DFT results

[r2SCAN on HSE06 geometries] monoclinic Ga2O3, S on the O site neighboring a vacancy on the Ga sublattice (S_{O}–V_{Ga}), charge 0, spin 1/2, on the Ga site with 4 O at a mean 1.84 Å and the O site with 3 Ga at a mean 1.87 Å, about C1 symmetry, nucleus: Ga with 6 O at 1.93 to 2.05 Å, 3.08 Å from the atom with the most spin (remark: a lower, rearranged state exists): ⁶⁹Ga quadrupole coupling constant = 13.3 MHz, Voronoi spin population of the atom = 0.004 electrons
[r2SCAN on HSE06 geometries] wurtzite GaN, Os on the Ga site (Os_{Ga}), charge 0, spin 1/2, about Cs symmetry, nucleus: Ga with 4 N at 1.92 to 1.95 Å, 3.36 Å from the atom with the most spin, mean of 2 alike: ⁶⁹Ga quadrupole coupling constant = -3.78 MHz, Voronoi spin population of the atom = 0.018 electrons